InGaZnO4 in the amorphous state, O atom (bonded to 2 Ga and 2 Zn; 4.00 Å from the defect) at interstitial H (charge -1; as H on metal; nearest metals In at 1.8 Å, In at 1.8 Å, Ga at 2.7 Å, Ga at 3.1 Å and In at 3.2 Å)
functional: LAK on r2SCAN geometries
remark: such values missed their lab check; a learned potential made the glass; usually not the lowest form at this charge
oxygen-17 quadrupolar coupling C_Q: 2.97 MHz